Calculated properties

InPaO4 (I4_1/amd) was studied in r²SCAN+rVV10, where its formation enthalpy equals -3.02 eV per atom.

Within r2SCAN meta-GGA, NaCaBN2 (Pnma) is found to have a formation enthalpy of -1.11 eV per atom.

NaCl-type LuBi(110) was studied in r²SCAN+rVV10, where its E_surf equals 1.02 J/m^2.

orthorhombic BaSi2 was studied in r2SCAN meta-GGA, where its electronic contribution to the dielectric constant from r2SCAN equals 10.32.

O at an interstitial site in Fe5Co (Cmmm) was studied in r2SCAN meta-GGA, where its volume change on inserting one O atom equals 11.4 Å^3 and its change in the cell's net magnetic moment due to a single oxygen interstitial equals 1.65 μB.

A neutral vacant O site in chernovite-(Y) (YAsO4) (in the oxygen-rich limit) was studied in HSE06 hybrid DFT, where its formation energy E_f equals 2.94 eV.

Within r2SCAN meta-GGA, Ca9Pb3O2 (P-3m1) is found to have an atomic volume of 25.3 Å3/atom.

Within r2SCAN meta-GGA, Hf6In2N(0001) (P-3m1) is found to have an E_surf of 1.83 J/m^2.

In replacing Si in Ba3SiS5 (Pnma) was studied in r²SCAN+rVV10, against HSE06's band edges, where its acceptor ionisation energy (EA − EV) equals 0.91 eV and its distance of the deepest charge transition level from the closer band edge equals 0.91 eV.

LuYO3 (P3m1) was studied in an optimally tuned hybrid (PBE-based, with a spin-orbit correction), where its offset of the lowest direct gap above the band gap, calculated with the optimally tuned hybrid equals 0.00 eV.

BiSc3Te2 (Immm) was studied in r2SCAN meta-GGA, where its r²SCAN ΔE_ads(H) equals -0.07 eV.

Within HSE06 hybrid DFT, melilite-type Ba2ZnGe2O7 is found to have a formation enthalpy of -2.26 eV per atom.